First-principles data

At the MACE-MPA-0 (machine-learned potential) level, MgCu3B (space group No. 221) shows a formation energy from the elements of 0.1 eV atom⁻¹.
According to MACE-MPA-0 (machine-learned potential), CaCo2GeP (space group I4mm) has a volume per atom of 15 Å3/atom.
According to DFT-PBEsol, CsAgHfF6 (space group No. 149) ([1-100], [11-20] shear strain component = +2.25%) has an energy difference ΔE with respect to the unstrained lattice of 0.147 meV/atom and a shear component of the stress tensor of 0.099 GPa.
At the HISS level, NaMgAsO4 (space group No. 82) shows a calculated band-gap energy of 6.9 eV.
According to v2-sregTM, LaNiAl4Ge2 (space group No. 166) ((0001) in-plane biaxial strain of -1%) has a N(E) within ~0.2 eV of EF of 0.219 states/eV per atom.
According to DFT-PBEsol, TiV2Mo (space group No. 216) has a bulk modulus of 190 GPa.
At the DFT-PBEsol level, Sr2ScSbO6 (space group No. 87) (remark: doubtful: two programs disagree under PBEsol) shows an orientationally averaged effective hole mass (harmonic average) of 2.078 m_e.
According to HISS, Ga4SnGe3Se4 (space group No. 8) (remark: doubtful: the gap is so narrow that the bands may be inverted) has an orientationally averaged effective hole mass (harmonic average) of 0.164 m_e.